First-principles data

## a free-standing (110) film of 4 cation layers cut from rutile (P42/mnm) TiO2, 2×1 cell, with 2 NH3 taken up on each face per 38 Å² cell
r2SCAN+rVV10 results
average adsorption energy E$_{ads}$ per NH$_3$ molecule, referenced to the clean slab (negative if favourable): -0.947 eV

## SrRu$_2$As$_2$ (space group I4/mmm), crystal structure from r2SCAN
r2SCAN + spin-orbit coupling results
Fermi velocity averaged over the Fermi surface: 5.52 ×10⁵ m/s